{"formula": "ordered PbS0.8Se0.2", "sg": "Immm", "xc": "PET-OMAD-S (machine-learned potential)", "remark": "without LO-TO splitting", "ω_max(Γ) [cm⁻¹]": 206}
{"formula": "θ-Al2O3", "case": "(100) face, d_slab = 11.5 Å", "xc": "DFT (PBEsol)", "CBM depth below vacuum [eV]": 2.66, "experiment": "Al2O3 (phase not stated): electron affinity 1.35 eV"}
{"formula": "ordered AlP0.25As0.5Sb0.25", "sg": "P3m1", "case": "(11-20) face, d_slab = 4.1 Å", "xc": "PBE0@PBE", "calculated smallest direct gap [eV]": 3.395}
{"formula": "Sb2Te3", "sg": "R-3m", "case": "ultrathin sheet, 1L", "xc": "PBE+D3(BJ)", "valence band maximum below the vacuum level [eV]": 4.88}
{"formula": "C2CaMgN4", "sg": "C2/m", "case": "(010) face, d_slab = 5.2 Å", "xc": "DFT (PBEsol)", "valence band maximum below the vacuum level [eV]": 4.48}
{"formula": "Si2N2O", "sg": "Cmc21", "case": "(110) surface, 4.7 Å film", "xc": "PBE+D2", "valence band maximum below the vacuum level [eV]": 6.77}
{"formula": "ordered PbS0.25Se0.75", "sg": "P4/mmm", "case": "(110) face, d_slab = 9.1 Å", "xc": "HSE06 hybrid DFT", "calculated E_gap [eV]": 1.26}
{"formula": "NbO", "sg": "Pm-3m", "case": "Bi substitutional on Nb (Bi_Nb), 1 out of 12", "xc": "DFT (PBE)", "electronic density of states near the Fermi level (within about 0.4 eV) [states/eV per atom]": 0.405}